DFT results

otherwise H-terminated Si(110), band of the Si-H stretch of SiH bonded to three Si (2 modes per cell) at the reacting site before the step BH3(g) → BH2* + H* (at two bonded surface atoms (bare Si and bare Si)), 1.3 nm² cell by r2SCAN+rVV10 → mean length of the bonds involved in the stretch 1.496 Å, bond-parallel Cartesian force constant k∥ between the two bonded atoms 15.7 eV/Å²
amorphous SiO2 with 4.1 OH/nm², band of the Si-O stretch of OH bonded to Si (the 2nd highest in wavenumber of 3 such; one mode per cell) at the reacting site after the step O-SiHCl2* + H2O → O-SiHCl(OH)* + HCl (earlier: SiHCl3 binds at O-H and loses Cl as HCl), 1.5 nm² cell by r2SCAN+rVV10 (remark: one small patch, and a learned potential made the glass; the product may have lower forms) → mean length of the bonds involved in the stretch 1.611 Å, bond-parallel Cartesian force constant k∥ between the two bonded atoms 29.3 eV/Å², contribution of the assigned motion to the band 63 %
amorphous Al2O3 with 7.2 OH/nm², band of the antisymmetric Si-C stretch of CH3 bonded to Si (mixed with the rock of CH3 bonded to Si; 2 modes per cell) at the reacting site after the step O-H* + SiMe3(NMe2) → O-SiMe3* + HNMe2, 1.1 nm² cell by rev-vdW-DF2 (remark: one small patch, and a learned potential made the glass; the product may have lower forms) → mean length of the bonds involved in the stretch 1.883 Å
hydroxylated monoclinic HfO2(-111) slab carrying 2.3 bridging and 2.3 terminal OH groups per square nanometer, band of the O-H stretch of hydrogen-bonded OH bonded to two Hf (the lower in wavenumber of 2 such; one mode per cell) at the reacting site after the step O-H* + Hf(OMe)4 → O-Hf(OMe)3* + MeOH, 1.3 nm² cell by GGA-PBEsol (remark: the product may have lower forms) → mean length of the bonds involved in the stretch 1.019 Å
β-Si3N4(0001) with 6.0 NH2/nm² and 6.0 NH/nm², band of the Hf-O stretch of O bonded to C and Hf (mixed with the torsion of NH2 bonded to Si; one mode per cell) at the reacting site after the step N-H* + Hf(MeCp)2Me(OMe) → N-Hf(MeCp)2(OMe)* + CH4, 1.5 nm² cell by rev-vdW-DF2 (remark: the product may have lower forms) → mean length of the bonds involved in the stretch 1.970 Å
AlN(10-10) with all Al on-top sites singly occupied by NH2 and all N on-top sites by H, band of the C-H stretch of CH3 bonded to N (the 3rd highest in wavenumber of 3 such; 2 modes per cell) at the reacting site after the step N-H* + Hf(NEtMe)4 → N-Hf(NEtMe)3* + HNEtMe, 0.9 nm² cell by rev-vdW-DF2 (remark: the product may have lower forms) → mean length of the bonds involved in the stretch 1.116 Å